Computed values

GePo2O6 [P21/c] by DFT (r2SCAN) => magnetic moment 0.0 μB per atom
C15 CaRh2 by DFT (r2SCAN) (remark: the magnetic order is undecided) => magnetic moment 0.1 μB per atom
barium aluminum oxide BaAl12O19 [P63mc] by DFT (r2SCAN) => magnetic moment 0.0 μB per atom
intermetallic Sc2InAl2 [Cmmm] by DFT (r2SCAN) => magnetic moment 0.0 μB per atom
FeOF [P42/m] by r2SCAN+U => magnetic moment 0.0 μB per atom
CaBr4 [C2/m] by DFT (r2SCAN) => magnetic moment 0.0 μB per atom
copper indium chromium telluride CuInCr4Te8 [F-43m] by DFT (r2SCAN) => magnetic moment 0.9 μB per atom
HfNi3Ge2 [C2/m] by DFT (r2SCAN) (remark: the magnetic order is undecided) => magnetic moment 0.0 μB per atom